First-principles data

## a-In–Ga–Zn–O with cation ratio In:Ga:Zn = 2:1:3, hydroxyl's H at interstitial H (charge +1)
LAK on r²SCAN geometries results
remark: such values missed their lab check, which had only other elements; a learned potential made the glass; some sites include a lasting rearrangement of the glass
size of the quadrupole coupling C_Q of ²H (mean over the 5 sites where its O is bonded to 1 In, 1 Ga and 1 Zn): 0.247 MHz
mean magnitude of the ²H quadrupolar coupling constant C_Q over the 5 sites whose O is bonded to 1 In and 2 Zn: 0.199 MHz
²H NQCC magnitude abs(C_Q), averaged over the 5 sites where its O is bonded to 3 Zn: 0.227 MHz